First-principles data

With DFT-LDA, we obtain for ordered MnAl$_{1.5}$Ga$_{1.5}$ [C222, orthorhombic] an electronic DOS in a window of about ±0.2 eV centered on the Fermi energy of 0.467 states/eV per atom, a spin polarization around the Fermi energy of 4.31 % and a largest local magnetic moment (spin contribution) of 1.713 μB. With r2SCAN meta-GGA, we obtain for CoGaGe [P4/nmm, tetragonal] an electronic DOS in a window of about ±0.2 eV centered on the Fermi energy of 0.309 states/eV per atom, a spin polarization around the Fermi energy of 10.85 % and a largest local magnetic moment (spin contribution) of 0.728 μB. With r2SCAN meta-GGA, we obtain for Mn3Co4 [I4mm] (remark: doubtful: two programs disagree under PBEsol) an electronic DOS in a window of about ±0.2 eV centered on the Fermi energy of 0.497 states/eV per atom and a relative total energy (I4/mmm phase taken as zero) of 53.42 meV per atom. Calculations on silver(II) fluoride [Immm, orthorhombic] with PBEsol+D3(BJ) yield an electronic DOS in a window of about ±0.2 eV centered on the Fermi energy of 0.599 states/eV per atom and an average Fermi velocity of 1.929 10⁵ m/s. Calculations on NbWPtCu [Pmm2, orthorhombic] (at 8 gigapascals) with optB88-vdW yield an electronic DOS in a window of about ±0.2 eV centered on the Fermi energy of 0.676 states/eV per atom and an average Fermi velocity of 4.010 10⁵ m/s. Calculations on ordered K$_2$Au$_2$Sn$_{0.5}$Si$_{0.5}$ [C2, monoclinic] with HSE06 hybrid DFT yield an electronic DOS in a window of about ±0.2 eV centered on the Fermi energy of 0.183 states/eV per atom. Calculations on AgCu [P21/m] (+1.5% uniaxial strain along [001]) with r2SCAN+rVV10 yield an electronic DOS in a window of about ±0.2 eV centered on the Fermi energy of 0.292 states/eV per atom. Calculations on Cd2SbCl [R3m] (on the lattice of Cd2AsCl) with TPSS yield an electronic DOS in a window of about ±0.2 eV centered on the Fermi energy of 0.188 states/eV per atom and an average Fermi velocity of 4.977 10⁵ m/s. Calculations on Ba$_2$Zn$_2$Ge [C2/c, monoclinic] with r2SCAN+SOC (remark: doubtful) yield an electronic DOS in a window of about ±0.2 eV centered on the Fermi energy of 0.639 states/eV per atom. Calculations on WAl$_2$OF$_5$ [I4mm, tetragonal] with SOGGA11 (remark: doubtful: the average over energy may be far from the value at the Fermi level itself, and can even change the other way) yield an electronic DOS in a window of about ±0.2 eV centered on the Fermi energy of 0.597 states/eV per atom. Calculations on DyFe3B2 [P6/mmm] (+2.25% shear strain between [11-20] and [0001]) with DFT (PBEsol) yield an electronic DOS in a window of about ±0.2 eV centered on the Fermi energy of 1.451 states/eV per atom, a spin polarization around the Fermi energy of -61.63 %, a largest local magnetic moment (spin contribution) of 4.788 μB, a strain energy of 2.457 meV per atom and a shear stress τ of 3.297 GPa. Calculations on ordered Sr$_{0.5}$Ca$_{1.5}$RhAgN [Fmmm, orthorhombic] with OFR2 yield an electronic DOS in a window of about ±0.2 eV centered on the Fermi energy of 0.400 states/eV per atom. Calculations on Ru$_4$CoNi$_3$ [Imm2, orthorhombic] (at 10 gigapascals) with r2SCAN meta-GGA yield an electronic DOS in a window of about ±0.2 eV centered on the Fermi energy of 0.988 states/eV per atom, a spin polarization around the Fermi energy of 6.02 % and a largest local magnetic moment (spin contribution) of 1.675 μB. With vdW-DF-cx, we obtain for titanium diselenide [P6$_3$/mmc, hexagonal] an electronic DOS in a window of about ±0.2 eV centered on the Fermi energy of 0.449 states/eV per atom. With SCAN, we obtain for cesium tetrafluoroargentate(III) [P4/mmm, tetragonal] (in the unit cell of CsCuF$_4$) an electronic DOS in a window of about ±0.2 eV centered on the Fermi energy of 0.195 states/eV per atom. With optPBE-vdW, we obtain for Fe$_2$Pd$_7$ [P$\bar{6}$2m, hexagonal] an electronic DOS in a window of about ±0.2 eV centered on the Fermi energy of 0.735 states/eV per atom, a spin polarization around the Fermi energy of -42.98 % and a largest local magnetic moment (spin contribution) of 3.154 μB. With WC, we obtain for ZnScBi [P4/nmm, tetragonal] an electronic DOS in a window of about ±0.2 eV centered on the Fermi energy of 0.544 states/eV per atom. With r2SCAN-L, we obtain for ordered Sn$_2$Se$_{2.5}$S$_{0.5}$ [C2/m, monoclinic] an electronic DOS in a window of about ±0.2 eV centered on the Fermi energy of 0.312 states/eV per atom. With DFT (PBEsol), we obtain for CoPtPdSi$_3$ [P4mm, tetragonal] an electronic DOS in a window of about ±0.2 eV centered on the Fermi energy of 0.516 states/eV per atom. Calculations on Sc$_4$SnSe$_3$ [Cmmm, orthorhombic] (-2.25% biaxial (010) strain at constant perpendicular cell length) with r2SCAN+SOC yield an electronic DOS in a window of about ±0.2 eV centered on the Fermi energy of 0.428 states/eV per atom. Calculations on Zr$_3$Co$_2$Cu$_3$ [P$\bar{6}$2m, hexagonal] with HSE06 hybrid DFT yield an electronic DOS in a window of about ±0.2 eV centered on the Fermi energy of 0.541 states/eV per atom. With r2SCAN meta-GGA, we obtain for BaCrS$_2$ [P4/nmm, tetragonal] ((001) in-plane biaxial strain of +3%) an electronic DOS in a window of about ±0.2 eV centered on the Fermi energy of 0.168 states/eV per atom, a spin polarization around the Fermi energy of 100 % and a largest local magnetic moment (spin contribution) of 3.336 μB. Calculations on Sc$_4$C [Cmce, orthorhombic] with TM yield an electronic DOS in a window of about ±0.2 eV centered on the Fermi energy of 1.548 states/eV per atom. Calculations on La3Fe2O3P2 [I4/mmm] (+1.5% shear strain between [100] and [001]) with DFT (PBEsol) yield an electronic DOS in a window of about ±0.2 eV centered on the Fermi energy of 0.380 states/eV per atom, a strain energy of 0.628 meV per atom and a shear stress τ of 0.926 GPa. Calculations on ZrPd$_6$Bi [P4/mmm, tetragonal] with BEEF-vdW (remark: doubtful) yield an electronic DOS in a window of about ±0.2 eV centered on the Fermi energy of 0.501 states/eV per atom. Calculations on HfCu$_2$Zn [P4/mmm, tetragonal] (in the unit cell of TiCu$_2$Zn) with HSE06 hybrid DFT yield an electronic DOS in a window of about ±0.2 eV centered on the Fermi energy of 0.497 states/eV per atom and an average Fermi velocity of 7.201 10⁵ m/s. Calculations on Cs2La2Bi2S [I4/mmm] with SOGGA yield an electronic DOS in a window of about ±0.2 eV centered on the Fermi energy of 0.521 states/eV per atom. With PBEsol+SOC, we obtain for Co$_2$NiIn$_2$ [R3m, rhombohedral] an electronic DOS in a window of about ±0.2 eV centered on the Fermi energy of 1.310 states/eV per atom, a largest local magnetic moment (spin contribution) of 1.517 μB and a maximum magnitude of the site-projected orbital moment of 0.115 μB. With PBEsol+SOC, we obtain for Fe$_7$Ge [I4/mmm, tetragonal] an electronic DOS in a window of about ±0.2 eV centered on the Fermi energy of 0.891 states/eV per atom, a largest local magnetic moment (spin contribution) of 2.427 μB and a maximum magnitude of the site-projected orbital moment of 0.062 μB. Calculations on Gd$_3$SnN [Pm$\bar{3}$m, cubic] with optPBE-vdW yield an electronic DOS in a window of about ±0.2 eV centered on the Fermi energy of 1.152 states/eV per atom, a spin polarization around the Fermi energy of -52.36 % and a largest local magnetic moment (spin contribution) of 6.771 μB. With optB88-vdW, we obtain for V$_3$GaC [Cmcm, orthorhombic] (at 3 gigapascals) an electronic DOS in a window of about ±0.2 eV centered on the Fermi energy of 0.619 states/eV per atom. Calculations on Sr2LiAuIn4 [Amm2] with AM05 yield an electronic DOS in a window of about ±0.2 eV centered on the Fermi energy of 0.433 states/eV per atom.